First-principles data

Formula; Space group; Functional; Remark; Energy of mixing from Rh2NiAl3 and Rh2PtAl3 in the P4/mmm structure [meV/atom]
Rh4NiPtAl6; I4/mmm; optB86b-vdW; doubtful: it includes the strain energy of another functional's geometry; -2.555